AuGa2 on top of BeTe (001) by DFT (r2SCAN) -> specific interfacial energy 0.513 J m-2
PtSi on ZnTe(110) by DFT (r2SCAN) -> specific interfacial energy 0.800 J m-2
ScSi on top of ZnSe (001) by DFT (r2SCAN) -> specific interfacial energy -0.484 J m-2
TiC on top of GaP (110) by DFT (r2SCAN) -> specific interfacial energy 0.437 J m-2